Calculated properties

Formula & Symmetry & Case & Method & Result \\
\hline
Ge2MoO6 & C2/c, #15 & (100) facet, terminated by half a layer of O over Ge, half a layer of O and O & r²SCAN+U & outward shift δz of outer O atoms with respect to mid-slab 0.04 Å \\
CuAsO4 & C2/m, #12 & H in an interstitial position & HSE06 & charge-state transition level (+1/0) referenced to the VBM 1.16 eV; charge-state transition level (+1/0) under the CBM 0.99 eV \\
CaF2 & Fm-3m, #225 & Br interstitial migration, fluorite-type, singly positive & r2SCAN & 3D migration barrier 1.10 eV \\
ε-TaN & P-62m, #189 & dilute Zr-for-Ta substitution & r2SCAN & enthalpy of solution at saturation -0.18 eV; solute-induced volume change 2.9 Å³ per solute atom \\